First-principles data

GaN, defect pair of an arsenic atom occupying a nitrogen lattice site and an oxygen atom occupying a nitrogen lattice site, charge +1, atom: O with 4 Ga at 2.00 to 2.03 Å, part of the defect by HSE06 ΔSCF on r2SCAN geometries (remark: such values missed their lab check) → core-level O 1s binding-energy shift (relative to O on N's site at charge +1) -0.08 eV
ZnO, fluorine at an interstitial site by DD-RSH-CAM (remark: a lower state may be missing; the host's gap may be too wide; this method missed its lab check) → transition level above valence band (+1/0) 0.75 eV, transition level below conduction band (+1/0) 3.19 eV, transition level above valence band (0/-1) 2.08 eV, transition level below conduction band (0/-1) 1.86 eV
adsorbate-free Mo (110) facet, C atom (in C10H14CuO4; bonded to O and 2 C, and to 2 Mo of the surface) of the adsorbed product of the step Cu(acac)2 → Cu(acac)* + acac*, surface coverage 0.89 nm⁻² by r2SCAN ΔSCF on r2SCAN+rVV10 geometries (remark: not checked against measurements; the product may have lower forms) → core-level C 1s binding-energy shift (relative to C bonded to 4 H in gaseous CH4, after adding the adsorbate-free surface's work function) -0.70 eV, initial-state part of the C 1s shift (relative to C bonded to 4 H in gaseous CH4, after adding the adsorbate-free surface's work function) 3.65 eV, final-state (screening) part of the C 1s shift (relative to C bonded to 4 H in gaseous CH4, after adding the adsorbate-free surface's work function) -4.35 eV
amorphous SiO2 with 4.1 OH per nm², Ge2H6 adsorbed, 1.45 nm² cell by transition-state theory on ωB97M-V//r2SCAN+rVV10 (remark: not checked against measurements; one patch of a glass that a learned potential made; the slab has a lower form) → Arrhenius activation energy of molecular desorption (250 °C) 0.47 eV, log10 of the rate constant of molecular desorption in s⁻¹ (150 °C) 10.1, log10 of the rate constant of molecular desorption in s⁻¹ (250 °C) 11.2, log10 of the rate constant of molecular desorption in s⁻¹ (350 °C) 11.9, log10 of the rate constant of molecular desorption in s⁻¹ (450 °C) 12.4
In-Ga-Zn oxide (amorphous, 2:1:1 metal atomic ratio), Ga atom (neighbours O at 1.82, 1.88, 1.90 and 1.94 Å; nearest metal Zn at 3.00 Å), quenched, defect-free, sample ID 2 by DFT (r2SCAN) (remark: not checked against measurements; a learned potential made the glass) → initial-state Ga 1s binding-energy shift (relative to its element's mean in the defect-free film) -0.35 eV
Sr10Al4Si6O [Immm, orthorhombic], relaxed using the r2SCAN functional, a the shortest axis and c the longest by LAK → ballistic conductance per area (across the (111) plane) 0.115 ×10¹⁵ S/m²
In-Ga-Zn oxide (amorphous, 2:2:1 metal atomic ratio), In atom (bonded to 5 O; 3.20 Å from the defect) at interstitial H (charge -1; as a hydroxyl; nearest metals Ga at 2.4 Å, In at 2.6 Å, In at 2.7 Å, In at 3.2 Å and In at 3.2 Å) by HSE06 on r2SCAN geometries (remark: such values missed their lab check, which had only other elements; a learned potential made the glass; metals trap two of the electrons, and in HSE06 such forms are almost never as stable as charge +1; includes a lasting rearrangement of the glass) → quadrupole coupling C_Q of ¹¹⁵In 314 MHz
isolated neutral Rb–Hg atom pair, lowest state found, E(AB) − E(A) − E(B) by scalar-relativistic LDA (remark: not checked against measurements) → interaction energy (0.8 Å apart) 664.0 eV, interaction energy (0.9 Å apart) 408.7 eV, interaction energy (1 Å apart) 256.4 eV, interaction energy (1.1 Å apart) 164.7 eV, interaction energy (1.2 Å apart) 108.2 eV, interaction energy (1.3 Å apart) 72.40 eV